ωB97M-V//ωB97X-D3(BJ) gives the Rh⁻ + NO dissociation channel of gaseous Rh(NO)⁻ (remark: not checked against measurements; unsure, as CCSD(T) disagrees; an atom's spin-orbit lowering may be too small) an E_diss at 0 K of 1.99 eV.